formula  space group  theory  calculated band gap [eV]  measured
hcp elemental ruthenium  P6_3/mmc, no. 194  r²SCAN+D3(BJ)  0.00  band gap 0 eV (hexagonal, a metal, no gap)
InGaTe3  Cm, no. 8  GGA-PBE  0.24  -